Simulation summary

tetragonal (P42/nmc) Hf0.5Zr0.5O2 with Al on 12.5% of the cation sites, Ti on 6.25% of the cation sites and compensating vacancies on 3.12% of the O sites, stress-free, one quasi-random Hf13Zr13Al4Ti2O62 cell; LDA (remark: the same calculation in r2SCAN+rVV10 missed its lab check; the tetragonal cell is distorted, and is tetragonal only on average); direction-averaged clamped-strain static permittivity: 34.3; minimum principal value of the static relative permittivity tensor at fixed strain: 21.1; ε_2^S (static, ε_1^S ≤ ε_2^S ≤ ε_3^S, principal values): 39.7; ε_max^S (static, largest principal value): 42.2
interstitial O at the coincidence interface of B20 CoSi(001) with O-terminated α-quartz SiO2(0001), one solute per 1.54 nm² of interface, lattice-matched at 8:7 surface cells with a 0° twist, mismatch strain of 2.9% and 1.8% taken up by SiO2; RPBE (remark: not checked against measurements; an idealized interface, with no sites tried inside the SiO2; the partner has distorted; the host has moments that may be an artifact; the interface was relaxed in a higher electronic state); segregation energy at the most stable site, relative to an interstitial site in bulk CoSi (negative = favourable): -3.74 eV
a-Al2O3 (7.2 OH/nm²), C atom (bonded to 3 H and Si; C-Si 1.88 Å; one of 2 alike) of intact adsorbed trimethyl(pyrrolidino)silane, areal coverage of 0.90 per square nanometer; PBEsol ΔSCF on r2SCAN+rVV10 geometries (remark: its lab check passed, but had no case like this; one small patch, and a learned potential made the glass; the surface is metastable, as it has a lower form; a bond of the surface opens); C 1s XPS peak position on a binding-energy scale zeroed at the adsorbate-free surface's vacuum level and calibrated with one measured line: 290.09 eV
Ge–Si bond cleavage in GeH(GeH3)(SiH3)-SiH3 (a cluster model of SiGe) by OH⁻ in aqueous solution, with 3 extra water molecules treated explicitly, 1 mol L⁻¹ etchant, direct pathway involving no adduct; ωB97M-V/C-PCM//B3LYP-D4 (remark: this method missed its lab check; the change with temperature is unreliable; ωB97M-V's barriers for Ge and SiGe are far above those from measured etch rates); log10 of the pseudo-first-order Eyring rate constant per bond in s⁻¹ at 80 °C and 1 mol/L etchant: -6.8
dissociation of adsorbed SiHCl into SiCl* and H* on Si-terminated t-WSi2(112) (tetragonal); harmonic transition-state theory on RPBE//rev-vdW-DF2 (remark: the barrier may be too low, as DFT didn't follow the whole path); log₁₀ of the forward rate constant k_f (s⁻¹) at 200 °C: 6.7; log₁₀ of the forward rate constant k_f (s⁻¹) at 300 °C: 7.8; log₁₀ of the forward rate constant k_f (s⁻¹) at 400 °C: 8.5; log₁₀(k_−1/s⁻¹), reverse step, per site with θ = 1 for each reacting adsorbate, T = 300 °C: 5.8
Sc3Ni4Ge4 (Immm, #71), crystal structure from r²SCAN, cell edges a, b, c in order of increasing length; PBEsol + Boltzmann transport with a constant relaxation time (remark: the same calculation in r2SCAN missed its lab check on Hall coefficients for a constant mean free path); initial slope dρ_H/dB of the ordinary Hall resistivity for B ∥ a at 295 K (negative if electron-like): 3.29 ×10⁻¹⁰ m³/C; normal Hall coefficient at 295 K (low field along b, negative for n-type conduction): 2.10 ×10⁻¹⁰ m³/C; weak-field ordinary Hall constant at 295 K for a c-axis field (positive if hole-like): 0.100 ×10⁻¹⁰ m³/C; direction-averaged ordinary low-field Hall coefficient R_H at 295 K (negative for electrons): 1.83 ×10⁻¹⁰ m³/C
Lu4B3C4 (P-1), r2SCAN structure, axes a < b < c; LAK + Boltzmann transport with a constant mean free path (remark: the same calculation in r2SCAN missed its lab check; the mean Hall coefficient's sign depends on the scattering that is assumed; so anisotropic that a polycrystal's value can lie far from the mean); direction-averaged ordinary low-field Hall coefficient R_H at 295 K (negative for electrons): -0.097 ×10⁻¹⁰ m³/C
otherwise clean GaAs(001)-c(4×4)β, reaction C2H5* → H* + C2H4(g) (β-hydride elimination; the group's β H atom goes to a surface As atom that is bonded to its site) at the two atoms of one dimer (As-C2H5 and bare As), central dimer of the block, 1.28 nm² surface cell; r2SCAN+rVV10 (remark: not checked against measurements; a higher saddle may lie on the way; a lower path may exist; other bonds change too; the saddle covers only part of the step); ΔE‡_rev (adsorbed products): 0.35 eV